Calculated properties

Crystal  Symmetry  Theory  Remark  Formation energy [eV per atom]  lab value
tetragonal Sn5MgO6  No. 99  r²SCAN+D3(BJ)  -  -1.6  -
rock-salt thallium(I) iodide  -  r²SCAN+rVV10  -  -0.9  TlI (Cmcm): formation enthalpy = -123.8 kJ/mol, or -0.6416 eV/atom (298 K)
InGa5NAs5  P3m1  PBE  -  -0.1  -
PbTi2ZrO6  P4/mmm  PBEsol  doubtful: it includes the strain energy of another functional's geometry  -2.7  -
SnSi3O8  P3m1  PBE  doubtful: it includes the strain energy of another functional's geometry  -2.3  -
PdSi4  Ccce  r2SCAN  -  0.1  -
cubic GaAlO3  No. 221  LDA  doubtful: it includes the strain energy of another functional's geometry  -1.8  -
monoclinic Ba2PbGeF12  No. 12  PET-MAD-S 1.6 (machine-learned potential)  -  -3.2  -
trigonal AlBP2  No. 156  r²SCAN+D3(BJ)  -  -0.3  -
hexagonal chromium diboride (CrB2)  No. 194  MACE-MPA-0 (machine-learned potential)  -  -0.4  CrB2 (P6/mmm): formation enthalpy = -130 kJ/mol (298 K)
orthorhombic GaAlNP  No. 25  PET-OMat-S (machine-learned potential)  -  -0.5  -
cubic CoNiSi  No. 216  PBEsol  -  -0.1  -
tetragonal Pb3GeSe4  No. 123  r2SCAN  -  -0.5  -
orthorhombic LiLaSnP2  No. 47  PBEsol  -  -0.8  -
tetragonal Ca2TiNbO6  No. 123  LDA  doubtful: it includes the strain energy of another functional's geometry  -3.3  -
orthorhombic RbLaSi4  No. 47  LDA  doubtful: it includes the strain energy of another functional's geometry  -0.2  -
SnSi2GeO8  C2  MACE-MPA-0+D3(BJ) (machine-learned potential)  -  -2.3  -
pyrite-type iridium dioxide  -  SevenNet-0 (machine-learned potential)  -  -0.7  IrO2 (P42/mnm): formation enthalpy = -241.5 kJ/mol (298 K)
monoclinic Al4PSb2As  No. 6  MACE-MPA-0 (machine-learned potential)  -  -0.3  -
GeGa2Te4  R3m  r2SCAN  doubtful: it includes the strain energy of another functional's geometry  -0.2  -
B4PAs2Sb  Pmm2  PBE  -  0.0  -
TiPtSi  F222  PBE  -  -0.6  -
cubic Sr2HfZrO6  No. 225  r2SCAN  -  -3.6  -
rhombohedral CaPdF6  No. 148  PET-MAD-S 1.6 (machine-learned potential)  doubtful: it relaxed to a cell whose proportions differ from the given one's by over 8%  -2.5  -